## cubic BeTiIrAl in F-43m
r2SCAN results
elastic stiffness c44: 139.1 GPa
ν_VRH: 0.319
longitudinal wave velocity of the polycrystalline aggregate: 5.864 km/s
transverse wave speed c_T in a polycrystalline solid: 3.024 km/s
elastic-constant Debye temperature T_D: 425.6 K

## D019 WCo3, spin polarization neglected
TM results
calculated energy band gap: 0.00 eV

## tetragonal Ni5In2Sn in I4/mmm
SCAN results
calculated energy band gap: 0.00 eV

## orthorhombic Zn2AgGaSe4 in Amm2
MACE-MPA-0 (machine-learned potential) results
frequency of the lowest Γ-point optical mode (negative values denote imaginary frequencies): 22.87 cm⁻¹

## orthorhombic Ca5Ga2P4 in Cmce, under an applied pressure of 2 GPa
PBEsol results
average DOS within approximately ±0.4 eV of the Fermi level: 0.215 states/eV per atom

## hexagonal NbAlCo in P63/mmc, in the NbRuCo lattice
AM05 results
net spin moment: 0.00 μ_B/atom

## trigonal BaLaP2O8 in P-3m1
PBEsol results
frequency of the lowest Γ-point optical mode (negative values denote imaginary frequencies): -42.70 cm⁻¹

## tetragonal Au5Zn3 in P4/mmm, ε_biax = +1.5% in the (001) plane
HSE06 results
average DOS within approximately ±0.2 eV of the Fermi level: 0.198 states/eV per atom

## Cr4Co2CAs in P-3m1, on the lattice of Cr4Zn2CAs
PBEsol results
elastic stiffness c13: 75.82 GPa
elastic stiffness c33: 250.0 GPa
elastic stiffness c44: 61.63 GPa
largest local spin magnetic moment μ_spin: 0.732 μ_B
ν_VRH: 0.302
longitudinal wave velocity of the polycrystalline aggregate: 5.337 km/s

## orthorhombic NaGaSe2 in Ibam, in the AgGaSe2 lattice
r2SCAN+D3(BJ) results
hole effective mass (harmonic mean over directions): 0.569 m₀

## tetragonal Na2SnBrI3 in I4mm
r2SCAN results
mean atomic volume: 43.5 Å3/atom

## tetragonal K2Mg2SbBi in P4mm
r2SCAN results
bulk elastic modulus: 24 GPa